Calculated properties

crystal  case  functional  remark  local LUMO energy in the slab's upper half (vacuum level as zero) [eV]
initially bare β-Si3N4(10-10), after adsorbing 4.5 Cl per nm²  1.32 nm² cell  r2SCAN+rVV10  a rebuilt layer, which a real surface needn't reach  -5.55
NH₂/H-terminated AlN(10-10) (NH₂ on every top Al, H on every top N) with 8.6 HCl nm⁻² adsorbed  0.93 nm² slab cell  r2SCAN+rVV10  a rebuilt layer, which a real surface needn't reach  -1.71
restructured surface of fluorine-containing amorphous Al₂O₃ following exchange of 3.6 oxygen atoms per nm² for 2 F apiece  1.11 nm² slab cell  HSE06//r2SCAN+rVV10  a rebuilt layer, which a real surface needn't reach; one patch of a glass that a learned potential made  -2.95